Within PBEsol, a 2D slab of SnGeHf2O6 (remark: doubtful: the cell and its end members may not have kept one structure) is found to have a mixing energy relative to isostructural SnHfO3 and GeHfO3 sheets of -0.608 meV per atom.